{"compound": "Si(100)-(2×1), with one OH and one H on each dimer, and every OH on the same side of the row versus amorphous HfO2 with 6.7 OH per nm²", "system": "initial uptake of MoO2Cl2 after the inhibitor butanethiol (100 Pa; a layer with a one-molecule gap in each cell wherever it stays), precursor supplied at 10 Pa", "method": "transition-state theory on rev-vdW-DF2//r2SCAN+rVV10 (no better than guessing on published processes)", "remark": "this method missed its lab check on sticking probabilities; first steps on ideal surfaces, not a film's selectivity; one patch of a glass that a learned potential made; the limits are for a further step that takes 1 s or no time; this approach missed its lab check on selectivity", "lower limit of log10 of the uptake rate on hydroxylated Si over that on HfO2 (250 °C)": -3.7, "upper limit of log10 of the uptake rate on hydroxylated Si over that on HfO2 (250 °C)": -2.5}
{"compound": "Ru(C2H5)* + H* → Ru* + C2H6* on Ru(10-15)", "method": "r2SCAN+rVV10//rev-vdW-DF2", "remark": "this method puts whole depositions too far uphill", "reaction energy relative to isolated adsorbed species, without coadsorbate interactions [eV]": 0.62}
{"compound": "gaseous Ru(PhEt)(dmbd)", "system": "name: (2,3-dimethylbutadiene)(ethylbenzene)ruthenium", "method": "PBE0-D3(BJ)//ωB97X-D3(BJ)", "remark": "not checked against measurements; the ion is at best metastable", "EA_adiab [eV]": -0.56, "vertical detachment energy of the anion [eV]": 0.27}
{"compound": "Zn0.67Mg0.33O:Ti with compensating cation vacancies, layered hexagonal with the layers fixed flat, cation-site fractions 2.08% Ti and 2.08% vacant", "system": "0 GPa, Zn30Mg16TiO48 quasirandom supercell, single configuration", "method": "GGA-PBEsol", "remark": "not checked against measurements", "lattice constant a [Å]": 3.446, "cell parameter c [Å]": 4.356}
{"compound": "amorphous In-Ga-Zn-O (In:Ga:Zn = 3:1:2)", "system": "O atom (bonded to 2 In and 1 Ga; 1.83 Å from the defect) at interstitial H (charge +1; as a hydroxyl; nearest metals Zn at 2.4 Å, In at 2.7 Å, In at 2.7 Å, In at 2.7 Å and Ga at 3.4 Å)", "method": "r²SCAN", "remark": "not checked against measurements; a learned potential made the glass; without the cell's charged background, about 0.2 eV higher per unit of positive charge; with the core hole its sign may differ", "O 1s XPS binding energy shift (initial-state approximation) referenced to the mean of all O sites in the defect-free film [eV]": 0.23, "initial-state contribution to the O 1s binding energy shift, referenced to the same atom with no defect present [eV]": 0.34}
{"compound": "adsorbed CHF3 on a bare β-Ga2O3 (010) surface", "system": "adsorbed without dissociation, 0.73/nm²", "method": "rev-vdW-DF2//r2SCAN+rVV10", "remark": "not checked against measurements; the surface is metastable, as it has a lower form", "ΔE_ads (negative means binding) [eV]": -0.44}
{"compound": "melt-quenched amorphous InGaZnO4 (quench rate 3 K/ps)", "system": "O atom (bonded to 1 In, 1 Ga and 1 Zn; to 2 In and 1 Ga without the defect; 2.01 Å from the defect) at an O vacancy holding one H (charge +1; as H on metal; the missing O was bonded to 2 In and 1 Zn; nearest metals Zn at 2.1 Å, In at 2.1 Å, In at 2.1 Å, Ga at 3.0 Å and Zn at 3.5 Å)", "method": "LAK on r2SCAN geometries", "remark": "such values missed their lab check; a learned potential made the glass", "C_Q(¹⁷O) [MHz]": 2.64}
{"compound": "Si (silicon)", "system": "defect pair of carbon in an interstitial position and oxygen in an interstitial position (C_i–O_i), global-minimum configuration found for each charge state", "method": "HSE", "ΔE^f (q = 0, hydrostatic, ΔV/V_0 = -1.5%) [meV]": 144, "ΔE^f (q = 0, hydrostatic, ΔV/V_0 = +1.5%) [meV]": -138, "change in defect formation energy at -2% biaxial strain in the (001) plane, most favorable orientation, charge state 0 [meV]": -160, "change in defect formation energy at +2% biaxial strain in the (001) plane, most favorable orientation, charge state 0 [meV]": -436, "change in defect formation energy at -1% strain under uniaxial stress along [110] for charge state 0, most favorable orientation [meV]": -62, "change in defect formation energy at +1% strain under uniaxial stress along [110] for charge state 0, most favorable orientation [meV]": -163}
{"compound": "SiH3SiH2 coadsorbed with a pre-existing acetylacetonate adlayer (1.9 acac per nm²) on a Ni/Si-terminated NiSi(111) slab", "system": "1.54 nm² cell, acac: acetylacetonate", "method": "rev-vdW-DF2", "remark": "this method missed its lab check on clean surfaces; the clean surface's cell may differ in width", "change in adsorption energy relative to the clean surface (positive = weaker binding) [eV]": 0.21}
{"compound": "gas-phase dissociative electron attachment e⁻ + HfCl(OMe)3 → Hf(OMe)3 + Cl⁻", "method": "B2GP-PLYP-D3(BJ)//ωB97X-D3(BJ)", "remark": "not checked against measurements", "E_th (thermochemical, 0 K) [eV]": 1.93}
{"compound": "tetragonal Ti2N (dititanium nitride)", "space_group": "#136", "system": "platinum-for-nitrogen substitution (Pt_N)", "method": "r²SCAN", "remark": "not checked against measurements", "E_sol(Pt) vs. bulk Pt and N2 [eV]": 6.65}
{"compound": "the reaction Nb(CH3)3Cl2* → Nb(CH3)2Cl2* + CH3* on Si-terminated NbSi2(10-12)", "method": "harmonic transition-state theory on optB88-vdW//rev-vdW-DF2", "remark": "the same calculation in rev-vdW-DF2 missed its lab check on barriers", "log10(k_1/s⁻¹), forward step, T = 200 °C": 11.4, "log10(k_1/s⁻¹), forward step, T = 300 °C": 11.7, "log10(k_1/s⁻¹), forward step, T = 400 °C": 11.9, "log10 of the reaction probability per incident gas molecule at 300 °C": 0.0}
{"compound": "Ru(cyclo[CH2CHCHCHCHCH])(C6H6) adsorbed on Ru/Si-terminated CsCl-type RuSi(110)", "method": "r2SCAN+rVV10//rev-vdW-DF2", "remark": "the same calculation in rev-vdW-DF2 missed its lab check", "E_form (ref. Ru(s), CH4(g), H2(g)) [eV]": 14.03}
{"compound": "the gas-phase reaction HfCl3(OtBu) → HfCl3(OH) + Me2C=CH2", "method": "PBE0-D3(BJ)", "remark": "not checked against measurements", "single-step barrier height in enthalpy at 298 K [kJ/mol]": 203.7, "Δ‡S (one step, 298 K, 1 bar) [J/(mol K)]": 15}
{"compound": "pristine Cu(111)", "system": "reaction CoCp2 → C10H9Co* + H* (by C-H scission; CoCp2 = bis(cyclopentadienyl)cobalt) at a full inhibitor layer of butanethiol (bound by BuSH → C4H9S* + ½ H2; 6.1 per nm²), 1.48 nm² surface unit cell", "method": "r2SCAN+rVV10", "remark": "not checked against measurements; a structure isn't fully relaxed; a surface atom is drawn up, over an unknown barrier; from a constrained structure, not a true saddle; includes a rearrangement of the surface; the inhibitors move aside, over an unknown barrier", "apparent barrier (transition state vs. separated reactants) [eV]": 4.14, "transition-state energy relative to the adsorbed state [eV]": 4.47, "E_TS(inhibited) − E_TS(uninhibited), each at its best site [eV]": 4.26}
{"compound": "AlN (wurtzite), Mg content 6.25% and W content 2.08% of cation sites", "system": "0 GPa, Al44Mg3WN48 quasirandom supercell, single configuration", "method": "r2SCAN+rVV10", "ECN of Al": 3.9, "average bond length of Al [Å]": 1.890, "ECN of Mg": 3.9, "average bond length of Mg [Å]": 2.030, "ECN of W": 4.0, "average bond length of W [Å]": 1.872}